Within r²SCAN, Y14ScZr (space group P4/mmm) is found to have a formation energy of 0.09 eV per atom.

HfTiCu2Si4 (space group P4mm) was studied in r²SCAN, where its formation energy equals -0.45 eV per atom.

Within r²SCAN, BGeLaRh3 (space group Cmcm, orthorhombic) is found to have a formation energy of -0.78 eV per atom.

Ba2Pt6GeSi (space group C2/m) was studied in r²SCAN, where its formation energy equals -0.82 eV per atom.